Computed values

Ir2PtAl3 (P4/mmm, no. 123); r2SCAN; density ρ: 13.24 g/cm3; avg. NN distance rNN: 2.608 angstrom; lattice parameter along the a axis: 2.909 angstrom; lattice parameter c: 9.788 angstrom; mean bond length between the Ir site and its 8 nearest neighbours: 2.595 angstrom